Q: What does r2SCAN give for Hf$_{3}$CoAl$_{3}$Ge$_{2}$ [#189]?
A: The Co quadrupolar coupling constant C$_{Q}$ (absolute value) is 6.86 MHz, the maximum cobalt nuclear quadrupole resonance (NQR) frequency is 1.47 MHz, the EFG V$_{zz}$ (Al) is -2.24 ×10²¹ V/m², the electric field gradient asymmetry η at the aluminum nucleus is 0.25, the Al quadrupolar coupling constant C$_{Q}$ (absolute value) is 7.95 MHz and the maximum aluminum nuclear quadrupole resonance (NQR) frequency is 2.36 MHz.

Q: What does r2SCAN give for Mn$_{5}$Ga$_{2}$B$_{2}$ [#64]?
A: The B quadrupolar coupling constant C$_{Q}$ (absolute value) is 0.114 MHz and the maximum boron nuclear quadrupole resonance (NQR) frequency is 0.060 MHz.

Q: What does r²SCAN+rVV10 give for C18H10Cl2N2O4 [P21/c]?
A: The Cl quadrupolar coupling constant C$_{Q}$ (absolute value) is 72.9 MHz and the maximum chlorine nuclear quadrupole resonance (NQR) frequency is 36.6 MHz.

Task: estimate the r2SCAN result for Sr$_{4}$Pd$_{4}$Si [#86].
Answer: Pd quadrupolar coupling constant C$_{Q}$ (absolute value) 135 MHz, maximum palladium nuclear quadrupole resonance (NQR) frequency 38.0 MHz, EFG V$_{zz}$ (Si) 2.15 ×10²¹ V/m² and electric field gradient asymmetry η at the silicon nucleus 0.00

Q: What does r2SCAN give for Hf$_{2}$Mn$_{3}$Ga [#194]?
A: The Mn quadrupolar coupling constant C$_{Q}$ (absolute value) is 27.4 MHz, the maximum manganese nuclear quadrupole resonance (NQR) frequency is 8.09 MHz, the EFG V$_{zz}$ (Ga) is -2.72 ×10²¹ V/m², the electric field gradient asymmetry η at the gallium nucleus is 0.22, the Ga quadrupolar coupling constant C$_{Q}$ (absolute value) is 11.3 MHz and the maximum gallium nuclear quadrupole resonance (NQR) frequency is 5.67 MHz.

Q: What does r2SCAN give for BaCuGe [#187]?
A: The Cu quadrupolar coupling constant C$_{Q}$ (absolute value) is 15.2 MHz, the maximum copper nuclear quadrupole resonance (NQR) frequency is 7.58 MHz, the EFG V$_{zz}$ (Ge) is -6.94 ×10²¹ V/m², the electric field gradient asymmetry η at the germanium nucleus is 0.00, the Ge quadrupolar coupling constant C$_{Q}$ (absolute value) is 32.9 MHz and the maximum germanium nuclear quadrupole resonance (NQR) frequency is 5.48 MHz.

Task: estimate the r2SCAN result for Sr$_{2}$Pd$_{4}$AlSn$_{3}$ [#115].
Answer: Al quadrupolar coupling constant C$_{Q}$ (absolute value) 1.97 MHz and maximum aluminum nuclear quadrupole resonance (NQR) frequency 0.591 MHz

Q: What does r2SCAN give for NbMoB$_{3}$ [#63]?
A: The Mo quadrupolar coupling constant C$_{Q}$ (absolute value) is 2.21 MHz and the maximum molybdenum nuclear quadrupole resonance (NQR) frequency is 0.612 MHz.